Compound  Symmetry  Case  Method  Phonon thermal conductivity in the a direction inside one 100 nm grain [W/mK]  Grain-interior phonon thermal conductivity parallel to b at 100 nm grain size [W/mK]  c-axis κph within one 100 nm crystallite [W/mK]
RhLiS4  P2_1/c  evaluated at temperature T = 600 K  r²SCAN  4.9  5.1  5.3